First-principles data

r2SCAN ΔSCF on r2SCAN+rVV10 geometries run on bare Ru(0001) surface, S atom (in F3S; bonded to 3 F, and to Ru of the surface) of reacted SF6 (split into F3S (on Ru) and 3 × F (on Ru)), adsorbate coverage of 0.99 per nm² (remark: its lab check passed, but had no case like this; other products may be lower) finished: core-level S 2p3/2 binding energy (from the Fermi level, calibrated to one measured line) = 167.18 eV
r2SCAN ΔSCF on r2SCAN+rVV10 geometries run on bare zinc-blende ZnS(110), surface S atom (bonded to 3 Zn; level with the surface's top heavy atom; one of 6 alike) (remark: its lab check passed, but had no case like this) finished: core-level S 2p3/2 binding energy (from the vacuum level, calibrated to one measured line) = 166.89 eV, core-level S 2p3/2 binding-energy shift (relative to the substrate's own line) = -0.20 eV, initial-state part of the S 2p3/2 shift (relative to the substrate's own line) = -0.43 eV, final-state (screening) part of the S 2p3/2 shift (relative to the substrate's own line) = 0.23 eV